DFT results

## monoclinic MgS3Zn2 (Cm), Cm-ordered
LDA results
ΔHf: -1.1 eV atom⁻¹

## tetragonal AsBr6Cs2Li (P4/mmm)
PBE results
remark: doubtful: it includes the strain energy of another functional's geometry
ΔHf: -1.3 eV atom⁻¹

## trigonal Al2Ga3InSb6 (P3m1)
SCAN results
remark: doubtful: it includes the strain energy of another functional's geometry
ΔHf: -0.2 eV atom⁻¹

## cubic CdMg2 (Fm-3m)
PBEsol results
ΔHf: 0.0 eV atom⁻¹